Calculated properties

1. NiSi2P3 (Imm2), +2% uniaxial strain along [100]: DFT (r2SCAN) N(E) within ~0.2 eV of E_F 0.253 states/eV per atom, strain energy 3.315 meV per atom, uniaxial stress σ (positive in tension) 2.870 GPa
2. IrRhZnAl intermetallic (F-43m), -2.4% biaxial strain in the (110) plane: HSEsol+SOC N(E) within ~0.2 eV of E_F 0.184 states/eV per atom, average v_F 11.76 10⁵ m/s, strain energy 23.65 meV per atom, mean in-plane stress (negative in compression) -12.81 GPa